Calculated properties

PbTiO3(001) slab in the tetragonal P4mm phase between two O-terminated IrO2(110) contacts held at equal potential, 11 cation planes thick, ending in PbO, rutile IrO2 strained to fit the film, single domain
functional: r2SCAN+rVV10
remark: not checked against measurements
bulk value of the average out-of-plane cation–anion polar shift: 0.41 Å

ferroelectric Pca2_1 Hf0.5Zr0.5O2(001) film sandwiched between O-terminated RuO2(100) electrodes under short-circuit conditions, 8 cation planes thick, ordered alloy, rutile RuO2 strained to fit the film, abrupt single-domain model, polarization counted from cubic fluorite, with 1/2 O removed for each outermost cation at its top interface, polarized toward the top interface, polarity named as it started
functional: r2SCAN+rVV10
remark: not checked against measurements
bulk value of the average out-of-plane cation–anion polar shift: 0.29 Å

shorted capacitor of tetragonal (P4mm) BaTiO3 (001) on SrO-ended SrRuO3(001) and under TiN(001), 17 cation planes thick, ending in TiO2, cubic perovskite SrRuO3 and rock-salt TiN strained to fit the film, abrupt single-domain model, polarized away from the top interface
functional: r2SCAN+rVV10
remark: not checked against measurements
bulk value of the average out-of-plane cation–anion polar shift: 0.14 Å